PBEsol + dilute-defect thermodynamics predicts that HfAl in Cmcm, orthorhombic (0.2 at.% excess Hf) (remark: the same calculation in r2SCAN missed its lab check on diffusion in compounds; a lower path may exist) has an effective activation energy at 300 °C of diffusion by the Al vacancy, formation plus migration (along b) of 6.85 eV, an effective activation energy at 300 °C of diffusion by the Hf vacancy, formation plus migration (along b) of 5.43 eV, an effective activation energy at 300 °C of diffusion by the Al antisite-vacancy pair, formation plus migration (along b) of 7.56 eV, an effective activation energy at 300 °C of diffusion by the Hf antisite-vacancy pair, formation plus migration (along b) of 3.50 eV, an effective activation energy at 300 °C of diffusion by the divacancy, formation plus migration (along b) of 6.80 eV and an effective activation energy at 300 °C of diffusion by the Hf interstitial, formation plus migration (along b) of 4.87 eV.
r2SCAN + dilute-defect thermodynamics gives Al5Mo in R-3c, rhombohedral (0.2 at.% excess Al) (remark: this method missed its lab check on diffusion in compounds) an effective activation energy at 300 °C of diffusion by the Al vacancy, formation plus migration (in the basal plane) of 1.60 eV, an effective activation energy at 300 °C of diffusion by the Mo antisite-vacancy pair, formation plus migration (in the basal plane) of 6.07 eV and an effective activation energy at 300 °C of diffusion by the Al interstitial, formation plus migration (in the basal plane) of 4.78 eV.
RPBE + dilute-defect thermodynamics predicts that ZrAl in Cmcm, orthorhombic (0.2 at.% excess Al) (remark: the same calculation in r2SCAN missed its lab check on diffusion in compounds; a lower path may exist) has an effective activation energy at 300 °C of diffusion by the Al vacancy, formation plus migration (along b) of 7.08 eV, an effective activation energy at 300 °C of diffusion by the Al antisite-vacancy pair, formation plus migration (along b) of 3.67 eV, an effective activation energy at 300 °C of diffusion by the Zr antisite-vacancy pair, formation plus migration (along b) of 6.80 eV and an effective activation energy at 300 °C of diffusion by the divacancy, formation plus migration (along b) of 6.02 eV.
PBEsol + dilute-defect thermodynamics predicts that Al2Ti in Cmmm, orthorhombic (0.2 at.% excess Al, with the a axis shorter than b) (remark: the same calculation in r2SCAN missed its lab check on diffusion in compounds) has an effective activation energy at 300 °C of diffusion by the Al vacancy, formation plus migration (along a) of 3.17 eV, an effective activation energy at 300 °C of diffusion by the Ti vacancy, formation plus migration (along a) of 3.04 eV, an effective activation energy at 300 °C of diffusion by the Al antisite-vacancy pair, formation plus migration (along a) of 2.83 eV, an effective activation energy at 300 °C of diffusion by the Ti antisite-vacancy pair, formation plus migration (along a) of 5.47 eV and an effective activation energy at 300 °C of diffusion by the Al interstitial, formation plus migration (along a) of 3.59 eV.
r2SCAN + dilute-defect thermodynamics gives CuAl in C2/m, monoclinic (0.2 at.% excess Al, cell with β = 125°) (remark: this method missed its lab check on diffusion in compounds) an effective activation energy at 300 °C of diffusion by the Al vacancy, formation plus migration (along c) of 2.24 eV, an effective activation energy at 300 °C of diffusion by the Cu vacancy, formation plus migration (along c) of 1.62 eV, an effective activation energy at 300 °C of diffusion by the Al interstitial, formation plus migration (along c) of 1.91 eV and an effective activation energy at 300 °C of diffusion by the Cu interstitial, formation plus migration (along c) of 2.36 eV.
RPBE + dilute-defect thermodynamics gives Al3Nb in I4/mmm, tetragonal (0.2 at.% excess Al, D022 structure) (remark: the same calculation in r2SCAN missed its lab check on diffusion in compounds) an effective activation energy at 300 °C of diffusion by the Al vacancy, formation plus migration (in the basal plane) of 3.19 eV, an effective activation energy at 300 °C of diffusion by the Al antisite-vacancy pair, formation plus migration (in the basal plane) of 4.69 eV, an effective activation energy at 300 °C of diffusion by the Nb antisite-vacancy pair, formation plus migration (in the basal plane) of 7.05 eV and an effective activation energy at 300 °C of diffusion by the Al interstitial, formation plus migration (in the basal plane) of 4.13 eV.
r2SCAN + dilute-defect thermodynamics predicts that CuAl2 in I4/mcm, tetragonal (0.2 at.% excess Al) (remark: this method missed its lab check on diffusion in compounds) has an effective activation energy at 300 °C of diffusion by the Al vacancy, formation plus migration (along c) of 2.02 eV, an effective activation energy at 300 °C of diffusion by the Cu vacancy, formation plus migration (along c) of 1.26 eV, an effective activation energy at 300 °C of diffusion by the Al antisite-vacancy pair, formation plus migration (along c) of 1.27 eV, an effective activation energy at 300 °C of diffusion by the divacancy, formation plus migration (along c) of 2.40 eV, an effective activation energy at 300 °C of diffusion by the Al interstitial, formation plus migration (along c) of 2.49 eV and an effective activation energy at 300 °C of diffusion by the Cu interstitial, formation plus migration (along c) of 2.40 eV.